Calculated properties

| compound | symmetry | case | functional | calculated band gap [eV] |
|---|---|---|---|---|
| Zn3MgTe4 | - | (11-20) film, thickness ~11 Å, S replacing the outermost Te atoms | HISS | 3.28 |
| Sc2SbTe | P63/mmc | (11-20) surface, 10.2 Å film | HSE12s | 0.00 |
| monoclinic TlMoOCl4 | C2 | - | HSE12s | 1.87 |
| rhombohedral AlCo3Y2 | R-3m | - | LDA | 0.00 |
| monoclinic AlKS2 | C2/c | - | LDA | 3.15 |
| PdPtGe | P3m1 | (11-20) surface, 4.1 Å film | HSE06 | 0.00 |
| Cu2CeSi2 | - | (100) film, thickness ≈ 8 Å | HSE06 | 0.00 |
| triclinic HgSnS2 (100) | P-1 | film thickness 7.5 Å | r2SCAN | 0.00 |